Computed values

- Tl2CdTe2 (Ibam): hybrid DFT (HSE06) calculated lowest direct bandgap 1.63 eV